Calculated properties

At the level of a mean-field microkinetic model on r2SCAN+rVV10//rev-vdW-DF2 (worse than guessing on published processes), thermal ALD of Mo on Mo(321) from Mo(CO)6, then NH3 (doses: 10 Pa for 2 s then 100 Pa for 10 s, with 5 s purges) (remark: this model missed its lab check; every site acts as a step edge in the model; the model has no sink for the precursor's carbon, so any that stays limits growth; saturation is unsure, as dense layers rebuild the surface; unlimited, CVD-like growth from an endless supply of gas, with solid C favoured; the precursor alone deposits more if its residues can form a compound; not yet steady) shows a net Mo growth per cycle (200 °C) of 5.5 atoms/nm².
At the level of a mean-field microkinetic model on optB88-vdW//rev-vdW-DF2 (worse than guessing on published processes), thermal ALD of MoSi2 on Si-terminated hexagonal MoSi2(10-11) from MoOCl4, then SiH3N(CH3)2 (doses: 10 Pa for 2 s then 100 Pa for 10 s, with 5 s purges) (remark: this model missed its lab check; some by-products' volatility is assumed; saturation is unsure, as dense layers rebuild the surface; no growth of MoSi2; that may be false, as this functional puts deposition too far uphill; the amount may depend on the film's assumed reach; not yet steady) shows a net Mo growth per cycle (200 °C) of -0.021 atoms/nm², a net Si growth per cycle (200 °C) of -0.033 atoms/nm², a net Mo growth per cycle (300 °C) of 0.00 atoms/nm², a net Si growth per cycle (300 °C) of -0.0095 atoms/nm², a net Mo growth per cycle (400 °C) of 0.12 atoms/nm² and a net Si growth per cycle (400 °C) of 0.12 atoms/nm².